Calculated properties

At the rSCAN level, Ba4Mg4Pb3Ge (I4mm, #107) (remark: doubtful: it includes the strain energy of another functional's geometry) shows a formation energy referenced to the P4/nmm phases of BaMgPb and BaMgGe of 12.32 meV/atom.
According to rSCAN, Ba4Mg4PbGe3 (I4mm, #107) (remark: doubtful: it includes the strain energy of another functional's geometry) has a formation energy referenced to the P4/nmm phases of BaMgPb and BaMgGe of 14.79 meV/atom.